## CuI on Al-terminated θ-CuAl2(001) with 15.7 Al/nm² precoverage, A = 1.46 nm²
RPBE//rev-vdW-DF2 results
remark: the same calculation in rev-vdW-DF2 missed its lab check on clean surfaces; the surface itself rearranges; it may split as it lands
adsorption energy E_ads (negative = bound): -2.69 eV
change in adsorption energy relative to the clean surface (positive = weaker binding): -0.13 eV

## CO on an a-Si3N4 slab with 4.3 F and 4.3 NH groups per nm², molecular adsorbate, areal density 0.86 nm⁻²
rev-vdW-DF2//r²SCAN+rVV10 results
remark: not checked against measurements; one small patch, and a learned potential made the glass; the surface is metastable, as it has a lower form; at best metastable, as a reacted form is lower in r2SCAN+rVV10
adsorption energy (negative if bound): -0.23 eV